When In3ZnAsSe4 (P1) is calculated with r2SCAN+rVV10, the frequency increase Δω of the highest Raman mode on a linear contraction of 1% is 6.74 cm^-1.